Task: estimate the HSE result for orthorhombic gallium(II) oxide(100) surface (Immm) (9.8 Å thick).
Answer: calculated Eg 1.88 eV

Task: estimate the PBEsol+D3 result for tetragonal Al2Ga2Mg(100) surface (I4/mmm) (10.3 Å thick).
Answer: calculated Eg 0.00 eV